Calculated properties

Crystal & Symmetry & Case & Theory & Remark & Result \\
\hline
Si: silicon with 1 B and 1 P added, and 4 Si removed, structure 9123a6 & - & - & our DFT code (PBEsol) & - & energy relative to the starting structure -0.30 eV \\
ILuTe & Pmmn, #59 & - & r²SCAN+rVV10 & - & magnetic moment 0.00 Bohr magnetons per atom \\
Ca$_{25}$Mg$_{2}$O$_{27}$ & R$\bar{3}$m, #166 & - & r²SCAN+rVV10 & - & mean atomic volume 13.3 Å3/atom \\
Pd$_{6}$SrY & P4/mmm, #123 & $\mathrm{H_{i}}$ center & r2SCAN & - & H binding energy (one added atom) 0.56 eV; relaxation volume of one H interstitial 2.8 Å^3; net spin moment change of the simulation cell after inserting one hydrogen atom 0.00 Bohr magnetons \\
F$_{8}$HfPd & C2/m, #12 & - & r²SCAN+rVV10 & - & formation energy per atom -2.60 eV atom⁻¹ \\
O$_{6}$ReTa & R$\bar{3}$, #148 & - & r²SCAN+rVV10 & - & ρ 7.55 g/cm3; ΔE vs. competing phases 29 meV atom⁻¹; atomization energy per atom 6.45 eV atom⁻¹ \\
MoP$_{2}$Ru$_{2}$Ti & P2$_{1}$/m, #11 & - & PBEsol & - & ρ 8.45 g/cm3; total DOS at the Fermi energy 0.67 per eV per atom \\
CsNdTi2O6 & P4/mmm & - & r²SCAN, for its lowest face & 4f levels left out & surface formation energy per unit area 0.30 J/m²; E$_{vac}$ − E$_{VBM}$ for this surface 4.13 eV \\
Br$_{2}$PtTeY$_{3}$ & R3m, #160 & - & optB86b-vdW & - & formation energy per atom -1.50 eV atom⁻¹ \\
HgCd2Cl6 & C2/m & (001) surface, against: Si & band alignment (HSE06, as a correction to r²SCAN+rVV10) & - & electron barrier height Φ$_{e}$ from silicon calculated with the HSE06 hybrid functional -0.27 eV; HSE06 hole injection barrier from silicon 3.05 eV; lowest barrier to carrier injection from silicon with the HSE06 hybrid functional -0.27 eV \\
S$_{4}$Sn$_{3}$Sr & R3, #146 & - & r2SCAN & - & mean atomic volume 27.3 Å3/atom \\
Ni3Sn-type Ni$_{3}$Zr(10$\bar{1}$0) surface & - & spin-paired calculation & r2SCAN & - & surface energy per unit area 2.29 J/m² \\
Ga4SbAs3 & I-42m & - & r²SCAN+rVV10 & - & mean atomic volume 23.9 Å3/atom \\
WSe$_{2}$:Nb ([Nb] = 10^20.6 cm⁻³, growth temperature 1000 °C, anion share 0.3) & - & - & our DFT code (r²SCAN) & an upper limit & log₁₀ of the concentration of compensating charges in cm⁻³ 12 \\
Mg2Pt2GeSi & P21/m & - & r2SCAN & - & formation energy per atom -0.70 eV atom⁻¹ \\
crystal of GaSb with zinc doping of 10^19.3 per cm³, thermally annealed at 400 °C following 700 °C growth at anion share 0.85 under hydrogen at 10^−1 bar & - & - & VASP (PBEsol with hybrid band edges) & - & base-10 logarithm of the hole concentration per cm³ 19.30; log10 of the solubility limit in cm⁻³ 20.46; chemical-potential supersaturation -0.591 eV \\
AuPt$_{2}$ & Fd$\bar{3}$m, #227 & - & PBE & - & ρ 18.65 g/cm3; atomization energy per atom 4.51 eV atom⁻¹; total DOS at the Fermi energy 0.51 per eV per atom \\
InO$_{5}$Ra$_{2}$Sc & Ima2, #46 & - & r2SCAN & - & calculated direct band gap 1.93 eV \\
BaCsF$_{3}$ & Pnma, #62 & - & r²SCAN+rVV10 & - & mean atomic volume 24.1 Å3/atom \\
fluorite CdF$_{2}$ & - & - & r2SCAN & - & magnetic moment 0.00 Bohr magnetons per atom \\
cubic double perovskite MgO$_{6}$Pb$_{2}$W & - & - & r²SCAN+rVV10, averaged at 300 K & - & direction-averaged hole mass 0.52 m_0 \\
AgLaSi & P$\bar{6}$m2, #187 & - & r2SCAN & - & mean atomic volume 23.8 Å3/atom \\
Cl$_{18}$Dy$_{5}$Na$_{3}$ & P3, #143 & - & r²SCAN+rVV10 & - & formation energy per atom -2.57 eV atom⁻¹ \\
AsB$_{4}$P$_{3}$ & P$\bar{4}$3m, #215 & - & r2SCAN & - & magnetic moment 0.00 Bohr magnetons per atom \\